Q: What does PET-MAD-S 1.6 (machine-learned potential) give for the (010) surface of CsAuClF2 (space group C2/m) (9.8 Å film)?
A: The surface energy γ is 0.17 J m-2.

Task: estimate the OFR2 result for ScTi2Zn6(10-10) (space group P6/mmm) (19.1 Å slab) (remark: doubtful: it includes the strain energy of another functional's geometry).
Answer: surface energy γ 1.72 J m-2

Task: estimate the PET-MAD-S 1.6 (machine-learned potential) result for Pb2CdSeTe2(11-20) (space group P3m1) (4.4 Å slab).
Answer: surface energy γ 0.16 J m-2

Q: What does HSE06 give for RhCoAl2(110) (space group Fm-3m) (8.2 Å slab) (remark: doubtful: it includes the strain energy of another functional's geometry)?
A: The surface energy γ is 2.23 J m-2.

Q: What does PBEsol give for Y2CS(11-20) (space group P63/mmc) (3.7 Å slab)?
A: The surface energy γ is 1.23 J m-2.

Task: estimate the r²SCAN+D3(BJ)-ATM result for the (11-20) surface of Ga3N2P (space group P3m1) (6.8 Å film).
Answer: surface energy γ 0.91 J m-2

Q: What does r²SCAN give for ScTiCo2(110) (space group P4/mmm) (4.2 Å slab) (remark: doubtful)?
A: The surface energy γ is 1.99 J m-2.

Task: estimate the OFR2 result for Cr8Rh(101) (space group I4/mmm) (10.8 Å slab) (remark: doubtful: it includes the strain energy of another functional's geometry).
Answer: surface energy γ 3.28 J m-2

Task: estimate the r²SCAN result for Ta11W(010) (space group Cmmm) (20.8 Å slab).
Answer: surface energy γ 2.59 J m-2

Task: estimate the optB88-vdW result for BaSrNCl(11-20) (space group R3m) (7.9 Å slab) (remark: doubtful: it includes the strain energy of another functional's geometry).
Answer: surface energy γ 0.71 J m-2

Task: estimate the PET-OMat-S (machine-learned potential) result for WFe5Al4(101) (space group P4/mmm) (8.5 Å slab).
Answer: surface energy γ 2.44 J m-2

Task: estimate the r²SCAN+SOC result for Zr4Ru(101) (space group I4/m) (12.1 Å slab) (remark: doubtful: it includes the strain energy of another functional's geometry).
Answer: surface energy γ 2.00 J m-2